| compound | space group | system | functional | strain energy [meV/atom] | average in-plane stress (σxx + σyy)/2 (tensile > 0) [GPa] |
|---|---|---|---|---|---|
| zinc-blende GaAs | F-43m | -4.5% biaxial strain in the (001) plane | Tersoff (force field) | 42.64 | -7.127 |